stack of orthorhombic Hf0.5Zr0.5O2(100) on amorphous Al2O3, IF1 by HISS (remark: one small model of the interface; the same calculation in HSE06 missed its lab check) => valence band offset (VBM of orthorhombic Hf0.5Zr0.5O2 less that of amorphous Al2O3) -0.33 eV, conduction band offset (CBM of amorphous Al2O3 less that of orthorhombic Hf0.5Zr0.5O2) 0.39 eV
α-cristobalite SiO<sub>2</sub> cut along the (101) plane and hydroxylated to 4.9 Q³ Si–OH groups per nm², etch step (*O)2GeF2 + HF(g) → (*O)GeF3 + *OH (HF breaking the Ge-O back bond; once the site has reacted with 1 HF; Ge in place of the reacting Si atom), simulation cell of 1.63 nm² by HSE06-D3(BJ)//r2SCAN+rVV10 => theoretical band gap of the thin slab before the reaction step, including surface states 7.48 eV, position of the slab's highest filled level prior to reaction, with the vacuum level set to zero -9.28 eV, E<sub>LUMO</sub> (slab, before reaction, vs. vacuum) -1.80 eV, theoretical E<sub>gap</sub> (thin slab, incl. surface states, products adsorbed) 6.74 eV
low-density non-crystalline InGaZnO<sub>4</sub> (mass density 5.53 g/cm³), O atom (bonded to 1 Ga and 2 Zn; 3.08 Å from the defect) at an O vacancy holding two H (charge 0; as two H on metals; the missing O was bonded to 1 In, 1 Ga and 1 Zn; nearest metals Zn at 2.6 Å, In at 2.6 Å, Ga at 2.7 Å, Zn at 2.9 Å and Zn at 3.2 Å) by HSE06 on r2SCAN geometries (remark: such values missed their lab check; a learned potential made the glass) => NQCC C_Q for ¹⁷O 4.58 MHz
Y<sub>6</sub>Pt<sub>13</sub>Ga<sub>4</sub> [No. 229], at the r2SCAN equilibrium geometry by HSE06 + Boltzmann transport with a constant mean free path (remark: not checked against measurements) => transverse Lorentz-force magnetoresistance Δρ/ρ (mean over three axes, B × MFP = 100 T nm) 2.5 %, transverse Lorentz-force magnetoresistance Δρ/ρ (mean over three axes, B × MFP = 1000 T nm) 55 %, relative resistivity change from orbital motion in a longitudinal magnetic field, averaged over three axes at Bℓ = 100 T nm 1.0 %, relative resistivity change from orbital motion in a longitudinal magnetic field, averaged over three axes at Bℓ = 1000 T nm 24 %
SiF<sub>4</sub> adsorbed on the clean Ir(111) surface, molecular adsorbate, areal density 0.98 nm⁻² by r2SCAN+rVV10 => shortest non-bonded adsorbate F to surface Ir distance 3.16 Å, largest Si-F bond length change, adsorbed minus free molecule 0.003 Å
Ta_3 cluster on the clean Ti-terminated TiN(111) surface, putative global minimum, unreacted with the surface by DFT (PBEsol) (remark: the same calculation in r2SCAN+rVV10 missed its lab check; includes a change of the slab's own moment; the program warned about an electronic state; the slab's magnetism may be an artefact) => detachment energy of one atom to an isolated adatom 1.50 eV
Si(111) with one Br bonded to every outermost Si atom, etch step (*Si)2SiBr2 + HBr(g) → (*Si)SiBr3 + *SiH (HBr breaking the Si-Si back bond; once the site has reacted with 1 HBr), surface area of 1.15 nm² per cell by r2SCAN+rVV10 (remark: includes the strain of a crowded layer; other bonds change too; the saddle covers only a later part of the step) => Si-Br separation at the saddle point (bond formed in the reaction) 2.84 Å, Si-H separation at the saddle point (bond formed in the reaction) 2.26 Å, r(Br-H) at the TS, bond broken 1.49 Å, r‡(Si-Si), bond cleaved in the reaction 6.22 Å, ω<sub>imag</sub> at the TS, lower bound on its absolute value 44 1/cm
substitutional N at the O site in a-InGaZnO with In:Ga:Zn = 1:3:2, O site coordinated by one Ga (1.79 Å), two Zn (1.94, 2.10 Å) and one In (2.41 Å) in the pristine host by hybrid DFT (HSE06) (remark: a learned potential made the glass; not checked against measurements, and a related check on crystals missed; one site in one model; includes a lasting rearrangement of the glass) => transition level (-1/+1) above E<sub>v</sub> 1.89 eV
4H-silicon carbide [No. 186], Ti in an interstitial position, 4H polytype, charge +2, spin 1, about C3v symmetry, nucleus: Ti with 6 C at 2.09 to 2.34 Å and 6 Si at 2.22 to 2.53 Å, part of the defect and with the most spin by PBEsol on HSE06 geometries (remark: not checked against measurements) => nuclear quadrupole coupling constant C<sub>Q</sub> of ⁴⁷Ti 34.5 MHz
carbon (C) [No. 227], substitutional F impurity, charge state -1, 2 unpaired electrons, free-carrier scattering neglected, defect concentration 1 × 10²⁰ cm⁻³ by PBEsol (partly with r2SCAN force constants) + T-matrix and Boltzmann transport (remark: the same calculation in r2SCAN missed its lab check on dopants that give free carriers; leaves out scattering by the defect's spin or reorientation; from a small supercell, whose images affect the defect strongly) => 200 K lattice thermal conductivity 1210 W m⁻¹ K⁻¹, 400 K lattice thermal conductivity 505 W m⁻¹ K⁻¹, 600 K lattice thermal conductivity 421 W m⁻¹ K⁻¹
NiZnSb [F-43m], r2SCAN structure by r2SCAN + SOC + Boltzmann transport with a constant mean free path (remark: not checked against measurements) => transverse Lorentz-force magnetoresistance Δρ/ρ (mean over three axes, B × MFP = 100 T nm) 0.50 %, transverse Lorentz-force magnetoresistance Δρ/ρ (mean over three axes, B × MFP = 1000 T nm) 18 %, relative resistivity change from orbital motion in a longitudinal magnetic field, averaged over three axes at Bℓ = 100 T nm 0.46 %, relative resistivity change from orbital motion in a longitudinal magnetic field, averaged over three axes at Bℓ = 1000 T nm 16 %
wurtzite gallium nitride, As atom occupying a N lattice site, neutral, defect concentration 1 × 10²⁰ cm⁻³ by r2SCAN + T-matrix and Boltzmann transport (remark: this method missed its lab check) => avg. phonon-defect scattering rate (ΔIFC only, f = 1 THz) 0.031 ns⁻¹, avg. phonon-defect scattering rate (ΔIFC only, f = 1.5 THz) 0.17 ns⁻¹, avg. phonon-defect scattering rate (ΔIFC only, f = 2 THz) 0.66 ns⁻¹, avg. phonon-defect scattering rate (ΔIFC only, f = 3 THz) 6.5 ns⁻¹, avg. phonon-defect scattering rate (ΔIFC only, f = 4 THz) 67 ns⁻¹, avg. phonon-defect scattering rate (ΔIFC only, f = 6 THz) 48 ns⁻¹